MgGeZn₂SO₃ in No. 25 | HSE06 | mean distance from S to its 4 nearest neighbours: 2.348 Å
ordered CaZnSi₀.₅Ge₀.₅ in No. 187 | r2SCAN | volume: 21 Å³/atom